Calculated properties

Task: estimate the hybrid DFT (HSE06) result for ZnMnSn in P4/nmm, #129 (on the lattice of MgMnSn).
Answer: density of states N(E) averaged over approximately E_F ± 0.2 eV 0.343 states/eV per atom, spin polarization near the Fermi level -6.99 % and largest on-site spin moment 4.450 μ_B